First-principles data

r²SCAN+U predicts that Co2FeSnO6 in R3 (at 600 K) has a phonon frequency below which 50% of the heat is carried of 74 1/cm and a phonon frequency below which 90% of the heat is carried of 178 1/cm.